crystal & space group & system & theory & remark & result \\
\hline
ordered Mg₀.₅Zn₀.₅Se & P-4m2, tetragonal & Ta interstitial, an ordered alloy, with the pure elements as reservoirs & rev-vdW-DF2 with HSE06 band edges & a lower state may be missing; not checked against measurements & formation energy with the Fermi level at midgap 3.76 eV; thermodynamically stable charge state at E_F = E_VBM + E_g/2 2 e \\
ordered In₀.₂₅Al₀.₇₅As & P-43m, cubic & substitutional Sn on the In site, an ordered alloy, with the pure elements as reservoirs & rev-vdW-DF2 with HSE06 band edges & not checked against measurements & formation energy with the Fermi level at midgap 0.53 eV; thermodynamically stable charge state at E_F = E_VBM + E_g/2 1 e \\
ordered Hf₀.₅Zr₀.₅O₂ & P-1, triclinic & substitutional Se on the O site, an ordered alloy, on the 2i site with 1 Hf + 2 Zr + 1 O neighbours at a mean 2.20 Å, with the pure elements as reservoirs & rev-vdW-DF2 with HSE06 band edges & not checked against measurements & formation energy with the Fermi level at midgap 6.38 eV; thermodynamically stable charge state at E_F = E_VBM + E_g/2 0.00 e \\
silicon carbodiimide nitride (Si₂CN₄) & Aea2, orthorhombic & substitutional Zr on the Si site, with the pure elements as reservoirs & r2SCAN with HSE06 band edges & not converged with the cell's size; not checked against measurements & formation energy with the Fermi level at midgap 0.02 eV; thermodynamically stable charge state at E_F = E_VBM + E_g/2 0.00 e \\
wurtzite cadmium sulphide & - & substitutional Ir on the Cd site, with the pure elements as reservoirs & hybrid DFT (HSE06) & a hybrid suits this metal reservoir poorly; not checked against measurements & formation energy with the Fermi level at midgap 3.10 eV; thermodynamically stable charge state at E_F = E_VBM + E_g/2 0.00 e; defect formation energy of the +2 charge state for E_F at the valence band edge 1.71 eV; defect formation energy of the +1 charge state for E_F at the valence band edge 2.12 eV; defect formation energy of the 0 charge state for E_F at the valence band edge 3.10 eV \\
ordered Mg₀.₅Zn₀.₅O & Pmc2₁, orthorhombic & substitutional Be on the Zn site, an ordered alloy, with the pure elements as reservoirs & rev-vdW-DF2 with HSE06 band edges & not checked against measurements & formation energy with the Fermi level at midgap -2.28 eV; thermodynamically stable charge state at E_F = E_VBM + E_g/2 0.00 e \\
BiSbTe3 & P2/m & P on Bi's site, an ordered alloy, with the pure elements as reservoirs & r2SCAN+rVV10 with HSE06 band edges & an unsure finite-size correction; not checked against measurements & formation energy with the Fermi level at midgap 1.28 eV; thermodynamically stable charge state at E_F = E_VBM + E_g/2 0.00 e \\
zinc-blende ZnS & F-43m & interstitial Co, with the pure elements as reservoirs & hybrid DFT (HSE06) & a lower state may be missing; a hybrid suits this metal reservoir poorly; not checked against measurements & formation energy with the Fermi level at midgap 1.26 eV; thermodynamically stable charge state at E_F = E_VBM + E_g/2 1 e; defect formation energy of the +2 charge state for E_F at the valence band edge -1.31 eV; defect formation energy of the +1 charge state for E_F at the valence band edge -0.43 eV; defect formation energy of the 0 charge state for E_F at the valence band edge 2.84 eV \\
ordered Mg₀.₂₅Zn₀.₇₅Se & P-43m, cubic & substitutional C on the Zn site, an ordered alloy, with the pure elements as reservoirs & r2SCAN with HSE06 band edges & not checked against measurements & formation energy with the Fermi level at midgap 6.74 eV; thermodynamically stable charge state at E_F = E_VBM + E_g/2 1 e \\
zinc-blende InSb & F-43m & Se on Sb's site, with the pure elements as reservoirs & hybrid DFT (HSE06) & an unsure finite-size correction; not checked against measurements & formation energy with the Fermi level at midgap -0.68 eV; thermodynamically stable charge state at E_F = E_VBM + E_g/2 1 e; defect formation energy of the +1 charge state for E_F at the valence band edge -0.86 eV \\
tellurobismuthite (bismuth(III) telluride) & - & substitutional Hf on the Bi site, with the pure elements as reservoirs & hybrid DFT (HSE06) & a hybrid suits this metal reservoir poorly; not checked against measurements & formation energy with the Fermi level at midgap -1.94 eV; thermodynamically stable charge state at E_F = E_VBM + E_g/2 1 e; defect formation energy of the +1 charge state for E_F at the valence band edge -2.37 eV \\
magnesium aluminum oxide spinel & - & substitutional Ta on the Mg site, with the pure elements as reservoirs & hybrid DFT (HSE06) & a hybrid suits this metal reservoir poorly; not checked against measurements & formation energy with the Fermi level at midgap 3.41 eV; thermodynamically stable charge state at E_F = E_VBM + E_g/2 3 e; defect formation energy of the +3 charge state for E_F at the valence band edge -7.36 eV; defect formation energy of the +2 charge state for E_F at the valence band edge -3.57 eV; defect formation energy of the +1 charge state for E_F at the valence band edge 0.97 eV; defect formation energy of the 0 charge state for E_F at the valence band edge 7.02 eV \\
ferroelectric LN & R3c, rhombohedral & substitutional Re on the Li site, with the pure elements as reservoirs & hybrid DFT (HSE06) & a hybrid suits this metal reservoir poorly; not checked against measurements & formation energy with the Fermi level at midgap 1.16 eV; thermodynamically stable charge state at E_F = E_VBM + E_g/2 4 e; defect formation energy of the +5 charge state for E_F at the valence band edge -11.51 eV; defect formation energy of the +4 charge state for E_F at the valence band edge -9.10 eV; defect formation energy of the +3 charge state for E_F at the valence band edge -6.50 eV; defect formation energy of the +2 charge state for E_F at the valence band edge -2.74 eV \\
rhombohedral BTO & - & Na interstitial, with the pure elements as reservoirs & rev-vdW-DF2 with HSE06 band edges & a lower state may be missing; not checked against measurements & formation energy with the Fermi level at midgap 2.02 eV; thermodynamically stable charge state at E_F = E_VBM + E_g/2 1 e \\
ordered In₀.₅Al₀.₅P & P-4m2, tetragonal & substitutional Ti on the Al site, with the pure elements as reservoirs & rev-vdW-DF2 with HSE06 band edges & not checked against measurements & formation energy with the Fermi level at midgap 0.89 eV; thermodynamically stable charge state at E_F = E_VBM + E_g/2 0.00 e \\
ordered GeSe₀.₇₅S₀.₂₅ & P-1, triclinic & substitutional vanadium on the Ge site, an ordered alloy, on the 2i site with 1 S + 2 Se neighbours at a mean 2.53 Å, with the pure elements as reservoirs & r2SCAN+rVV10 with HSE06 band edges & not checked against measurements & formation energy with the Fermi level at midgap -0.85 eV; thermodynamically stable charge state at E_F = E_VBM + E_g/2 0.00 e \\
ordered Mg₀.₇₅Cd₀.₂₅Te & P-43m, cubic & substitutional Ru on the Cd site, an ordered alloy, with the pure elements as reservoirs & hybrid DFT (HSE06) & a hybrid suits this metal reservoir poorly; not checked against measurements & formation energy with the Fermi level at midgap 2.56 eV; thermodynamically stable charge state at E_F = E_VBM + E_g/2 0.00 e; defect formation energy of the +2 charge state for E_F at the valence band edge 1.72 eV; defect formation energy of the +1 charge state for E_F at the valence band edge 1.97 eV; defect formation energy of the 0 charge state for E_F at the valence band edge 2.56 eV; defect formation energy of the -1 charge state for E_F at the valence band edge 4.30 eV \\
YAG (yttrium aluminum garnet) & Ia-3d, cubic & substitutional Ba on the Al site, on the 24d site with 4 O neighbours at a mean 1.77 Å, with the pure elements as reservoirs & hybrid DFT (HSE06) & a lower state may be missing; not checked against measurements & formation energy with the Fermi level at midgap 6.43 eV; thermodynamically stable charge state at E_F = E_VBM + E_g/2 -1 e; defect formation energy of the -1 charge state for E_F at the valence band edge 9.58 eV \\
ordered AlSb₀.₇₅As₀.₂₅ & P-43m, cubic & P interstitial, an ordered alloy, with the pure elements as reservoirs & rev-vdW-DF2 with HSE06 band edges & a lower state may be missing; not checked against measurements & formation energy with the Fermi level at midgap 2.04 eV; thermodynamically stable charge state at E_F = E_VBM + E_g/2 -1 e \\
MgZn7Se8 & F-43m & Er on Mg's site, an ordered alloy, with the pure elements as reservoirs & r2SCAN with HSE06 band edges & the guest's 4f shell is frozen; not checked against measurements & formation energy with the Fermi level at midgap -0.72 eV; thermodynamically stable charge state at E_F = E_VBM + E_g/2 1 e \\
anosovite-type tantalum(V) nitride & - & substitutional Ba on the Ta site, on the 4c site with 6 N neighbours at a mean 2.08 Å, with the pure elements as reservoirs & hybrid DFT (HSE06) & a hybrid suits this metal reservoir poorly; not checked against measurements & formation energy with the Fermi level at midgap 6.24 eV; thermodynamically stable charge state at E_F = E_VBM + E_g/2 1 e; defect formation energy of the +1 charge state for E_F at the valence band edge 5.10 eV; defect formation energy of the -3 charge state for E_F at the valence band edge 10.50 eV \\
2H-MoTe2 & P63/mmc & Be on Mo's site, with the pure elements as reservoirs & r2SCAN+rVV10 with HSE06 band edges & not converged with the cell's size; not checked against measurements & formation energy with the Fermi level at midgap 3.03 eV; thermodynamically stable charge state at E_F = E_VBM + E_g/2 0.00 e \\
ordered Ga₀.₇₅Al₀.₂₅P & P-43m, cubic & substitutional Ta on the Ga site, an ordered alloy, with the pure elements as reservoirs & hybrid DFT (HSE06) & a hybrid suits this metal reservoir poorly; not checked against measurements & formation energy with the Fermi level at midgap 2.17 eV; thermodynamically stable charge state at E_F = E_VBM + E_g/2 0.00 e; defect formation energy of the +2 charge state for E_F at the valence band edge 0.78 eV; defect formation energy of the +1 charge state for E_F at the valence band edge 1.17 eV; defect formation energy of the 0 charge state for E_F at the valence band edge 2.17 eV; defect formation energy of the -1 charge state for E_F at the valence band edge 4.39 eV \\
ordered Ga₀.₁₂₅Al₀.₈₇₅N & Cm, monoclinic & substitutional Ir on the Al site, an ordered alloy, on the 4b site with 4 N neighbours at a mean 1.89 Å, with the pure elements as reservoirs & rev-vdW-DF2 with HSE06 band edges & not checked against measurements & formation energy with the Fermi level at midgap 7.78 eV; thermodynamically stable charge state at E_F = E_VBM + E_g/2 0.00 e \\